{"compound": "monoclinic Bi₃AsSe₃", "space_group": "P2₁/m, No. 11", "method": "r²SCAN+rVV10", "mean Bader charge on bismuth atoms [e]": 1.00, "mean Bader charge on arsenic atoms [e]": -0.78, "mean Bader charge on selenium atoms [e]": -0.74}
{"compound": "tetragonal V₃NiRu₄", "space_group": "I4/mmm, No. 139", "method": "r2SCAN", "⟨V_Bader⟩(V) [Å³]": 9.0, "⟨V_Bader⟩(Ni) [Å³]": 11.1, "⟨V_Bader⟩(Ru) [Å³]": 16.6}
{"compound": "CaSc3Pt8", "space_group": "R3m", "method": "r2SCAN", "density of states at the Fermi energy [per eV per atom]": 0.60}
{"compound": "orthorhombic Ba₂AgSi₃", "space_group": "Fmmm, No. 69", "method": "r2SCAN", "shortest Si–Si distance [angstrom]": 2.38, "shortest Ag–Si bond length [angstrom]": 2.58, "shortest Ba–Si bond length [angstrom]": 3.42, "shortest Ba–Ag bond length [angstrom]": 3.52}